Calculated properties

| compound | system | functional | remark | ΔG at 25 °C [kJ/mol] | reaction energy (electronic, no ZPE or thermal corrections) [kJ/mol] |
|---|---|---|---|---|---|
| the aqueous reaction H2O + Si(OSiH3)3(NHSiH3) → SiH3(NH2) + Si(OH)(OSiH3)3 | undissociated molecules at 1 mol/L in pure water, no explicit solvent | ωB97M-V/SMD//B3LYP-D4 | checked against only a few measurements | -34.3 | -17.4 |